perovskite YRuO<sub>3</sub>, He<sub>i</sub> / DFT-r2SCAN / binding energy (BE) of one additional He atom: -1.88 eV / relaxation volume of one He interstitial: 3.5 Å³ / change in the cell's net magnetic moment due to a single helium interstitial: 0.00 Bohr magnetons
HfZr<sub>4</sub>N (C2/c, no. 15), He<sub>i</sub> / DFT-r2SCAN (remark: in a cell of 12 atoms) / binding energy (BE) of one additional He atom: -2.32 eV / relaxation volume of one He interstitial: 6.7 Å³
V<sub>5</sub>Al<sub>2</sub>C<sub>3</sub> (R-3m, no. 166), He<sub>i</sub> / DFT-r2SCAN (remark: in a cell of 30 atoms) / binding energy (BE) of one additional He atom: -4.08 eV / relaxation volume of one He interstitial: 7.2 Å³
Pd<sub>2</sub>ThO<sub>4</sub> (I4<sub>1</sub>/a, no. 88), He<sub>i</sub> / DFT-r2SCAN / binding energy (BE) of one additional He atom: -2.11 eV / relaxation volume of one He interstitial: 5.0 Å³ / change in the cell's net magnetic moment due to a single helium interstitial: 0.00 Bohr magnetons
C49 TiSi<sub>2</sub>, He<sub>i</sub> / DFT-r2SCAN / binding energy (BE) of one additional He atom: -4.08 eV / relaxation volume of one He interstitial: 10.1 Å³ / change in the cell's net magnetic moment due to a single helium interstitial: 0.00 Bohr magnetons
YHf<sub>3</sub>N<sub>4</sub> (P6<sub>3</sub>/mmc, no. 194), He<sub>i</sub> / DFT-r2SCAN / binding energy (BE) of one additional He atom: -2.54 eV / relaxation volume of one He interstitial: 3.8 Å³ / change in the cell's net magnetic moment due to a single helium interstitial: 0.00 Bohr magnetons
Ca<sub>3</sub>NiSn<sub>3</sub> (C2/m, no. 12), He<sub>i</sub> / DFT-r2SCAN / binding energy (BE) of one additional He atom: -0.80 eV / relaxation volume of one He interstitial: 5.1 Å³ / change in the cell's net magnetic moment due to a single helium interstitial: 0.00 Bohr magnetons